{"formula": "Al2 Cu3 Ga1 O6", "sg": "C2/m, #12", "xc": "PBEsol", "mean distance from Ga to its 6 nearest neighbours [Å]": 1.986, "mean distance from Al to its 6 nearest neighbours [Å]": 1.914}